DFT results

Hf2CS2 (P-3m1)
functional: r2SCAN+rVV10
crystal density: 8.03 g/cm³
energy relative to competing phases: 114 meV atom⁻¹
cohesive energy: 6.87 eV per atom
density of states at the Fermi energy: 0.17 per eV per atom

RuTi$_{16}$Mg$_{15}$O$_{48}$ (#1)
functional: DFT-r2SCAN
crystal density: 4.07 g/cm³
energy relative to competing phases: 39 meV atom⁻¹
cohesive energy: 6.19 eV per atom